Compound, Theory, Zn-Si distance to the leaving ligand in the reactant [Å], Total Wiberg-Mayer bond order to the leaving ligand, Relaxed force constant of the bond that breaks [N/m], Bader charge on the leaving ligand in the reactant [e], Electronic dissociation energy to unrelaxed fragments [kJ/mol]
gas-phase reaction Zn(SiCl3)Cl → ZnCl + SiCl3, PBE0-D3(BJ), 2.323, 0.62, 149, -0.14, 291